First-principles data

| formula | symmetry | method | formation energy [eV/atom] |
|---|---|---|---|
| LaRb₂CsCl₆ | R3 | r2SCAN+rVV10 | -2.49 |
| Fr₃PuO₄(OH)₂·3H₂O | C2/c | r2SCAN+U | -1.59 |